Calculated properties

DFT-r2SCAN gives Ba2Ir4In13 (#36) a dNN(Ir–In) of 2.60 Å and a dNN(Ba–In) of 3.43 Å.
DFT-r2SCAN gives PuClF2 (#63) an average volume per atom of 17.7 A^3/atom.